First-principles data

Task: estimate the hybrid DFT (HSE06) result for Ni6V2O9 [P-31c].
Answer: atomic volume 9.6 Å³ per atom

Q: What does DFT (r2SCAN) give for Ba2Ru3O10 (barium ruthenium oxide) [C2/m]?
A: The atomic volume is 13.0 Å³ per atom.

Q: What does r²SCAN+U give for TiVSbO6 [Pca2_1]?
A: The atomic volume is 10.7 Å³ per atom.

Q: What does r²SCAN+U give for CuMgVO4 [Cmcm]?
A: The atomic volume is 11.0 Å³ per atom.

Task: estimate the DFT (r2SCAN) result for Sc5Hf6N12 (scandium hafnium nitride) [Cmcm].
Answer: atomic volume 11.7 Å³ per atom

Q: What does DFT (r2SCAN) give for intermetallic NiPt [Fd-3m]?
A: The atomic volume is 13.3 Å³ per atom.

Q: What does DFT (r2SCAN) give for BaAl2 [Imma]?
A: The atomic volume is 27.2 Å³ per atom.

Task: estimate the r²SCAN+U result for CuAl3O6 (copper aluminum oxide) [C2].
Answer: atomic volume 8.8 Å³ per atom

Task: estimate the hybrid DFT (HSE06) result for Sn3Nb4O16 (tin niobium oxide) [C2/m].
Answer: atomic volume 12.3 Å³ per atom

Task: estimate the r²SCAN+rVV10 result for CsGaRhRuO6 [C222_1].
Answer: atomic volume 16.2 Å³ per atom

Q: What does DFT (r2SCAN) give for ordered ZnGeAs1.5P0.5 [C2]?
A: The atomic volume is 21.8 Å³ per atom.

Task: estimate the r²SCAN+rVV10 result for CsHf2Ti4GaSi9Te2 [Imm2].
Answer: atomic volume 17.9 Å³ per atom